First-principles data

trigonal Ge2Sc2Te5 in P-3m1, P-3m1 order with 14% unlike pairs by SCAN (remark: doubtful: it includes the strain energy of another functional's geometry) -> energy measured from that of the P-3m1 ordering with an unlike-pair fraction of 29% 0.441 meV/atom